| compound | space group | case | method | remark | isotropic ²⁹Si hyperfine parameter A_iso [MHz] | ²⁹Si anisotropic HFCC A_aniso (A∥ = A_iso + 2A_aniso) [MHz] |
|---|---|---|---|---|---|---|
| diamond cubic silicon | Fd3̄m, No. 227 | In_Si–In_Si pair, charge -1, spin 1/2, about D3d symmetry, nucleus: Si with 3 Si at 2.33 to 2.34 Å and 1 In at 2.51 Å, 2.51 Å from the atom with the most spin, mean of 6 alike | DD-PBE0 on HSE06 geometries | the isotropic part lacks core polarization | -3.35 | -3.01 |